Computed values

Compound  Space group  Case  Theory  Remark  Result
the aqueous cleavage of the Ge-Se bond of GeH2(OH)-SeGeH3 (a cluster model of GeSe) by OH⁻  -  3 further explicit waters, etchant at 1 mol/L, direct path with no adduct  ωB97M-V/C-PCM//B3LYP-D4  this method missed its lab check  largest free energy barrier at 25 °C measured from the reactants or any preceding minimum 30.4 kJ mol⁻¹; log10 of the Eyring rate constant per bond (s⁻¹) at 25 °C and 1 M etchant 7.5
BAs (F-43m) with S on 6.25% of the As sites (2.3×10²¹ cm⁻³)  -  periodic array of neutral dopants, at the undoped r2SCAN lattice, no spin-orbit coupling  LAK on r²SCAN geometries  not checked against measurements  shift of the valence band maximum on doping, referenced to the host atomic cores -0.166 eV; spectral weight PKm(k) of the valence band edge state 97 %; proportion of the VBM wavefunction residing on S 2.2 %; doping-induced conduction band edge shift (aligned at the host cores) -0.173 eV; Bloch spectral weight of the CB edge 96 %; sulfur character of the conduction band edge 8.0 %
β-Ga₂O₃  C2/m  Mg replacing Ga next to a missing Ga atom, on the Ga site with 4 O neighbours at a mean 1.84 Å and the Ga site with 6 O neighbours at a mean 2.00 Å, net spin 2 μB at charge -2 and 1 μB at charge -3, in a metastable form at charge -2  r²SCAN  the pair isn't bound at some charges; an unsure charge correction; its two charges lie on unlike sites  configuration coordinate displacement ΔQ for the -2/-3 transition 2.55 amu^½ Å; maximum atomic displacement between charge states -2 and -3 0.15 Å
amorphous ternary oxide containing gallium and zinc in a mole ratio of 1 to 1  -  O atom (bonded to 3 Ga at 1.86 to 1.89 Å), defect-free, quenched sample 8  r²SCAN  such values missed their lab check; a learned potential made the glass  ¹⁷O C_Q 5.43 MHz; EFG tensor asymmetry 0.34
amorphous 2:3:1 indium-gallium-zinc oxide  -  In atom (bonded to 6 O at 2.15 to 2.27 Å), defect-free, quenched sample 5  HSE06 on r²SCAN geometries  such values missed their lab check, which had only other elements; a learned potential made the glass  ¹¹⁵In NQCC (C_Q) -143 MHz
HfB₂  P6/mmm  Ir interstitial migration  optB86b-vdW on r²SCAN geometries  not checked against measurements  in-plane migration barrier, (001) plane 3.99 eV; Em (3D), upper bound 4.49 eV; E_int − E_min, with E_int for the true interstitial and E_min for the lowest-energy form, on a host site 3.64 eV; interstitial migration energy Em along a path that never takes a substitutional site 0.35 eV
Mo  Im-3m  Al_Mo–P_Mo defect pair, 108-site supercell, 5.22 Å apart, on lattice sites 5.23 Å apart, sharing no host neighbours  r²SCAN  -  shortest phosphorus-molybdenum distance 2.71 Å; distance of the phosphorus atom from its nominal lattice position 0.02 Å
gaseous YPhCl2⁻  -  doublet, rearranged, anion of: dichloro(phenyl)yttrium  ωB97X-D3(BJ)  -  ZPE correction 2.486 eV
the aqueous cleavage of the Si-Ge bond of SiH2(GeH3)-GeH3 (a cluster model of SiGe) by HF  -  2 further explicit waters, etchant at 1 mol/L, associative path  r²SCAN-D4/SMD//B3LYP-D4  this method missed its lab check; the change with temperature is unreliable; ωB97M-V's barriers for Ge and SiGe are far above those from measured etch rates  log10 of the Eyring rate constant per bond (s⁻¹) at 80 °C and 1 M etchant -3.3
monoclinic ZrO2  P21/c  La on Zr's site next to interstitial H, charge +1, spin 1/2, about C1 symmetry, nucleus: Zr with 7 O at 2.03 to 2.45 Å, 2.06 Å from the atom with the most spin  r²SCAN on HSE06 geometries  a lower, rearranged state exists  ⁹¹Zr nuclear quadrupole coupling constant (NQCC) 29.5 MHz; site spin magnetisation (Voronoi-cell integration) -0.014 electrons
GaAs  -  B replacing Ga next to a missing As atom, net spin 1 μB at charge 0 and 0 μB at charge -1, in a metastable form at charge 0  HSE06  the same atoms are lower as another defect; the pair isn't bound at some charges  (0/-1) charge transition level above the VBM 0.92 eV; (0/-1) charge transition level below the CBM 0.43 eV
amorphous 10:1:1 indium-gallium-zinc oxide  -  O atom (bonded to 4 In; 3.54 Å from the defect) at an O vacancy holding two H (charge +2; as one H on metal and a hydroxyl; the missing O was bonded to 2 In and 1 Ga; nearest metals Ga at 1.8 Å, In at 2.0 Å, In at 2.3 Å, In at 3.2 Å and In at 3.5 Å)  HSE06 on r²SCAN geometries  such values missed their lab check; a learned potential made the glass  ¹⁷O C_Q 2.36 MHz
interstitial O in the Ru(10-10) subsurface  -  the most weakly bound atom of an adsorbed layer of 14.4 O atoms/nm² (10 per cell), with the others left on the surface, most stable site 2.15 to 4.3 Å deep  rev-vdW-DF2  -  frequency ν of the softest of the three localized O modes with the host held fixed 596 cm⁻¹; middle of the three vibrational frequencies of O (host atoms fixed) 609 cm⁻¹; O local vibrational mode (LVM) frequency, highest of three, host frozen 704 cm⁻¹
oxygen vacancy near the HfO₂/Si(001) interface  -  2.7 Å into the amorphous HfO2 from interface 1, the upper (001) face of Si against HfO2, total charge 0, reaction: the O vacancy + H2 → 2 H on its cations  HISS  one path at one site in one model; the H2 is bound to the site; a doubtful saddle; no saddle lies above both ends; not checked against measurements  Ea,rev 2.21 eV
3-layer stack of α-In2Se3-type Ga2Se3 (fourfold side up) in AcBbA BaCcB CbAaC stacking  -  sites lettered from the bottom, anions in capitals  rev-vdW-DF2  not checked against measurements; rough, as the gap is nearly or fully closed  mean electrostatic potential at the atomic positions in layer 2 referenced to that in layer 1 (bottom layer counted first) 481.5 mV; mean electrostatic potential at the atomic positions in layer 3 referenced to that in layer 2 (bottom layer counted first) 547.0 mV
gaseous Pt(CO)2(py)⁻  -  doublet, in loosely held pieces, anion of: dicarbonyl(pyridine)platinum  ωB97X-D3(BJ)  -  minimum interatomic separation between Pt and C 1.889 Å; Pt–N interatomic distance 6.491 Å
subsurface interstitial C under the TiN(100) surface  -  1.4 C atoms/nm², most stable site up to 2.15 Å deep  rev-vdW-DF2  this method missed its lab check on pure metals; a host atom moved far off its site  carbon absorption energy from CH₄ gas with release of 2 H₂ to the gas phase (positive = endothermic) 2.72 eV
amorphous-phase Y₂Si₂O₇  -  one N2 molecule, at one cell's bottleneck, in a ring of 2 Y, 3 Si and 5 O atoms, centred 1.1 Å from the nearest atom of the undisturbed glass, closest contact N to O 2.23 Å  PBE0-D3(BJ) on r²SCAN+rVV10 geometries  not checked against measurements; a learned potential made the glass; bonds of the glass change; a lower path may be missing  activation energy for permeation, from the gas phase to the top of the easiest path through the glass 3.58 eV; activation energy for diffusion, from the most stable site to the top of the easiest path through the glass 2.94 eV
α-cristobalite SiO₂(101) with 4.9 Q³ silanols/nm²  -  C atom (in C4H12N2P; bonded to 3 H and N; one of 4 alike) of the adsorbed product of the step O-H* + P(NMe2)3 → O-P(NMe2)2* + HNMe2, coverage 0.61 per nm²  PBEsol ΔSCF on r²SCAN+rVV10 geometries  not checked against measurements; the product may have lower forms  core-level C 1s binding-energy shift (relative to C bonded to 3 H and N in gaseous P(NMe2)3) 0.51 eV
unsupported (0001) film of hexagonal (P-3m1) La₂O₃, 4 cation layers thick  -  indexed on a 3.9 × 3.9 × 6.1 Å cell, 2×2 cell, with 1 × (O replaced by 2 Cl) on each face per 53 Å² cell  LDA on r²SCAN+rVV10 geometries  not checked against measurements; the film left that phase as it relaxed, and what it became depends on the search  surface excess energy per unit area, averaged over the top and bottom surfaces and referenced to the crystal and free HCl and H₂O at 0 K 0.096 J/m²; energy relative to the bulk hexagonal (P-3m1) phase and free HCl and H2O at 0 K 40.1 meV per cation; E(products) − E(reactants) per O replaced by 2 Cl when the clean slab reacts with HCl and liberates H₂O -2.902 eV; magnitude of the vacuum-level step across the film 0.00 eV
reaction Si3H8* → SiH3SiHSiH3* + H* on Si-terminated CoSi2(111) precovered with 2.7 Me-amd per nm²  -  1.49 nm² cell, Me-amd: N,N'-dimethylacetamidinate  rev-vdW-DF2  this method missed its lab check on clean surfaces' barriers; the layer rearranges into a lower form than its reference; the layer has a lower arrangement that the search missed; the surface itself rearranges; the layer rearranges into a higher form than its reference, and a lower one may exist  reverse barrier referenced to the products adsorbed separately 1.07 eV
monoclinic HfO₂  -  C replacing O next to Sn replacing Hf, charge +1, spin 1/2, on the O site with 3 Hf at a mean 2.08 Å, about C1 symmetry, nucleus: O with 3 Hf at 2.10 to 2.16 Å, 2.72 Å from the atom with the most spin  HSE06  this charge is never the stable one  net p-electron spin within the atom's projector augmented-wave sphere 0.025 electrons
an adlayer of dmap on Al/Cu-terminated η2-CuAl(001) (axes b < c < a)  -  1.48 nm² cell, dmap: 1-dimethylamino-2-propoxide  r²SCAN+rVV10//rev-vdW-DF2  not checked against measurements; lies above a mixture of thinner and denser layers in rev-vdW-DF2  ΔEf per adsorbate at θ = 3.4 nm⁻² (ref. CH₄(g), H₂O(g), NH₃(g), H₂(g)) 3.37 eV
Br/Ag(111) with 1.2 Br atoms nm⁻² adsorbed on the originally clean surface  -  removal of one surface atom as Ag(g), 0.86 nm² cell  RPBE//r²SCAN+rVV10  not checked against measurements; an upper bound  energy required for removal at the least strongly held site found, any ligands being taken from the surface 2.30 eV
amorphous ternary oxide containing gallium and zinc in a mole ratio of 5 to 1  -  mean spectrum of 8 random O atoms, defect-free, quenched sample 2, 1 eV broadening, energy scale calibrated to ZnO's measured peak  r²SCAN with a full core hole  such values missed their lab check; a learned potential made the glass  O K-edge XANES onset energy at σ = 0.25 Mb 532.69 eV; O K-edge absorption centroid position in the 528–548 eV window 538.85 eV; energy position E_max of the only O K-edge XAS maximum 534.7 eV
Ge  -  Sb–vacancy pair, at the measured lattice, charge -1, spin 1, about C3v symmetry, nucleus: Ge with 4 Ge at 2.45 to 2.46 Å, 4.24 Å from the atom with the most spin, mean of 3 alike  HSE06  the ground state is unsure; probably depends on the cell's size; the isotropic part lacks core polarization  ⁷³Ge isotropic HF parameter a -2.27 MHz; ⁷³Ge axial hyperfine parameter b (defined by A∥ = a + 2b) -0.71 MHz
amorphous ternary oxide containing indium and zinc in a mole ratio of 1 to 5  -  O atom (bonded to 1 In and 3 Zn; 3.20 Å from the defect) at an O vacancy (charge 0; the missing O was bonded to 1 In and 3 Zn; nearest metals Zn at 1.6 Å, Zn at 2.1 Å, Zn at 2.3 Å, In at 2.6 Å and Zn at 3.3 Å)  r²SCAN  such values missed their lab check; a learned potential made the glass  ¹⁷O C_Q 1.98 MHz; EFG tensor asymmetry 0.62
m-Hf₀.₅Zr₀.₅O₂ (-111) slab in vacuum (P21/c, 6 cation layers)  -  Hf and Zr in alternate planes, with 2 H2O taken up on each face, doped with 1 Ti for Hf per 44 Å² cell, dopants in the outermost cation layer at the face with the higher vacuum level before doping  LDA on r²SCAN+rVV10 geometries  the same calculation in r2SCAN+rVV10 missed its lab check  energy of Ti segregation from the film's central layers (negative if exothermic) -0.154 eV per Ti
Al₀.₂₅Ga₀.₇₅N(0001)–Al₂O₃ interface structure  -  O atom (bonded to 3 Al at 1.71 to 1.86 Å; 5.0 Å from the defect's centre; 5.1 Å into the amorphous Al2O3 from the interface at the Ga face (0001) of Al0.25Ga0.75N) at an O vacancy (charge 0; 3.6 Å into the amorphous Al2O3 from the interface at the Ga face (0001) of Al0.25Ga0.75N) in a stack  HSE06 ΔSCF  atoms' shifts narrowly missed their lab check; one small model of the interface; the glass has partly ordered  O 1s binding energy shift with respect to the same atom without the defect -0.03 eV
h-BN  -  Mg replacing B, net spin 2 μB at charge +1 and 1 μB at charge 0  HSE06 + one-dimensional multiphonon theory  it has rearranged away from the named sites; such values missed their lab check badly, and real capture can be far faster  hole trapping cross-section at 300 K, direct multiphonon mechanism, trap charge 0 before capture 2.9e-15 cm²; hole trapping cross-section at 150 K, direct multiphonon mechanism, trap charge 0 before capture 3.3e-15 cm²; hole trapping cross-section at 450 K, direct multiphonon mechanism, trap charge 0 before capture 2.9e-15 cm²; hole capture coefficient Cp at 300 K by direct multiphonon capture, initial charge state 0 2.1e-08 cm³/s; activation energy of the hole capture cross section near 300 K for charge state 0 0.00 eV
HfSiO₄  I4₁/amd  Ni replacing Hf, in its lowest form at each charge  DD-r²SCAN  not checked against measurements  charge-state -1 relaxation volume, Fermi level pinned to the valence band edge -3.6 Å³; charge-state -1 relaxation volume, Fermi level pinned to the conduction band edge -7.5 Å³
InAlP₂  P-4m2  Ag replacing In  r²SCAN with HSE06 band edges  a further charge may be stable  upper limit of the stable charge-state range 0.00 e; lower end of the stable charge-state range -2 e